First-principles data

[HSE] BeLaO6SiY [P4/nmm, No. 129]: volume = 9.7 Å3/atom
[r²SCAN] C2Hf3N2Ta [R-3m, No. 166]: volume = 11.7 Å3/atom
[r²SCAN] Sr3TiV2O9 [P-3m1]: volume = 11.5 Å3/atom
[GGA-PBEsol] K2ThCl6 [P-62m]: volume = 25.9 Å3/atom
[r²SCAN] TbVB4 [Pbam]: volume = 10.1 Å3/atom
[vdW-DF-cx] HTc2W [Immm, No. 71]: volume = 11.5 Å3/atom
[r²SCAN+rVV10] Ge2O6Sb [P42/mnm, No. 136]: volume = 10.6 Å3/atom
[r²SCAN+rVV10] AlSbTeZn [Pmm2, No. 25]: volume = 28.7 Å3/atom
[r²SCAN] Al3Ca3Si5Sr [P3m1, No. 156]: volume = 22.4 Å3/atom
[r²SCAN] Nb4Zn2Zr3 [I4/mmm, No. 139]: volume = 18.8 Å3/atom
[r²SCAN+D4] AlGa3Se3Te [P3m1, No. 156]: volume = 26.2 Å3/atom
[HSE] Ge13Si4 [Fd-3m]: volume = 25.5 Å3/atom
[r²SCAN] Ca3O12Ta2Zr2 [P-1, No. 2]: volume = 13.0 Å3/atom
[r²SCAN] C6Ca2NaS2 [R3m, No. 160]: volume = 15.4 Å3/atom
[HSEsol] Li4MgPtS4 [P-1, No. 2], non-spin-polarized: volume = 16.8 Å3/atom
[r²SCAN+U] Mn2FeO3 [Cmcm]: volume = 12.4 Å3/atom